Calculated properties

With r²SCAN, we obtain for Ba2SrO3 (C2/m, no. 12) (C2 ordering) (remark: doubtful) a mean electron effective mass of 0.51 m_e.
Calculations on a sheet of WMo2S6 with r²SCAN yield a mean electron effective mass of 0.38 m_e.
Calculations on KRb5Au2Br4 (C2/m) with r2SCAN+SOC (remark: doubtful) yield a mean electron effective mass of 0.80 m_e.
Calculations on CdI2-type SiS2 (P-3m1) (at 2 GPa) with r2SCAN-L yield a mean electron effective mass of 0.39 m_e.
Calculations on KCN5O2 (Cc, no. 9) ((001) plane strained biaxially by -0.5%) with HSE06 (remark: doubtful) yield a mean electron effective mass of 5.75 m_e.
Calculations on BaLi4As2 (R-3m, no. 166) with r2SCAN+rVV10 yield a mean electron effective mass of 0.43 m_e.
Calculations on K2Ti4O9 (C2/m) (+1.2% uniaxial strain along [010]) with PBEsol yield a mean electron effective mass of 2.59 m_e.
Calculations on Ba3CaHf2O8 (P-3m1) with PBEsol yield a mean electron effective mass of 0.42 m_e.
Calculations on As2SO2 (C2, no. 5) ((001) plane strained biaxially by +1.5%) with LDA yield a mean electron effective mass of 0.82 m_e.
Calculations on In2Al3N5 (C2/m) (+1% biaxial strain in the (001) plane) with PBEsol (remark: doubtful) yield a mean electron effective mass of 0.32 m_e.
With r²SCAN, we obtain for wurtz-stannite Ag2CdSiS4 a mean electron effective mass of 0.22 m_e.
With AK13, we obtain for Sr3GeO5 (P-43m, no. 215) a mean electron effective mass of 0.75 m_e.
Calculations on HfSn5N8 (R-3m, no. 166) with WC yield a mean electron effective mass of 0.11 m_e.
With HISS, we obtain for ordered SnTe0.25S1.75 (P3m1, no. 156) ((0001) plane strained biaxially by +3%) a mean electron effective mass of 0.46 m_e.
Calculations on BaRhAsO6 (P-31c, no. 163) with MS0 yield a mean electron effective mass of 2.69 m_e.
With r²SCAN, we obtain for SrPb2Te2Se (Immm) a mean electron effective mass of 0.21 m_e.
With r²SCAN, we obtain for Be2HgSe3 (Cc) a mean electron effective mass of 0.21 m_e.
Calculations on C3H5N3O8 (Cmc21) (-1.5% biaxial strain in the (001) plane) with r2SCAN+rVV10 (remark: doubtful) yield a mean electron effective mass of 6.22 m_e.
With LDA, we obtain for SrCaPb (Pnma, no. 62) (+1.2% shear, axes [010] and [001]) (remark: doubtful: the gap is so narrow that the bands may be inverted) a mean electron effective mass of 0.13 m_e.
With mBJ, we obtain for RaAgSF (P4/nmm) (+3% uniaxial strain along [001]) a mean electron effective mass of 0.43 m_e.
Calculations on SiCl4 (I-43m, no. 217) (at p = 1.5 GPa) with r2SCAN+D4 yield a mean electron effective mass of 0.85 m_e.
With r²SCAN, we obtain for trirutile MgTa2O6 a mean electron effective mass of 1.55 m_e.
Calculations on LiZn2AlSe4 (I-4) (on the lattice of LiCd2AlSe4) with rSCAN yield a mean electron effective mass of 0.18 m_e.
Calculations on HfS2I2 (P-1) with rev-vdW-DF2 yield a mean electron effective mass of 1.53 m_e.
Calculations on cubic WO3 (at p = 20 GPa) with PBEsol (remark: doubtful) yield a mean electron effective mass of 0.23 m_e. As measured, WO3 (P21/c) at ambient pressure has an electron mass of 0.9 m_e (298 K, approximate value).
With SCAN, we obtain for Mg2Sc2O5 (P6_3/mmc, no. 194) a mean electron effective mass of 0.78 m_e.
With r²SCAN, we obtain for CO2 (Cmce, no. 64) (at p = 0.5 GPa) a mean electron effective mass of 0.70 m_e.
With mBJ, we obtain for SnO2 (P6222) a mean electron effective mass of 0.43 m_e. As measured, SnO2 (P42/mnm) has an electron mass of 0.3 m_e (density-of-states).
Calculations on C7H4NiO2S7 (C2/c, no. 15) (at p = 1 GPa) with vdW-DF-cx yield a mean electron effective mass of 2.72 m_e.
With LDA, we obtain for Cs2PbZn2S4 (C2/m) (+1.6% biaxial strain in the (001) plane, other dimensions held) a mean electron effective mass of 0.50 m_e.
With PBEsol, we obtain for CsK2Ag3C6 (C2/m, no. 12) (in the unit cell of RbK2Ag3C6) a mean electron effective mass of 0.48 m_e.
Calculations on SrZrTeO6 (P312, no. 149) with HSE06 yield a mean electron effective mass of 0.56 m_e.